r2SCAN+rVV10 with HSE06 band edges gives Co on Ge's site in Ge2TeSe [Pm] (site 1b at 0.46 0.5 0.47, in the growth that favours it most) (remark: further charges may be stable) a formation energy with Fermi level at valence band top (charge -1) of 0.85 eV. r²SCAN predicts that the (010) surface of K3AuSn4 [Pmmn] (ending in K over Sn) (remark: The ionisation energy lies outside the usual range, so it may be wrong) has a tensile surface stress averaged over directions of 0.2 N/m. HSE predicts that a Si vacancy defect in low quartz (SiO$_2$) (remark: v_Si(-4) may not be converged) has a net spin moment (charge -4) of 0 μB. HSE gives a randomly substituted solid solution of Sr$_{0.375}$Ca$_{0.625}$SnO$_3$ [Pnma] a computed band gap with spin-orbit coupling of 3.90 eV, a computed least direct gap of 4.12 eV and a computed gap bowing of 0.17 eV.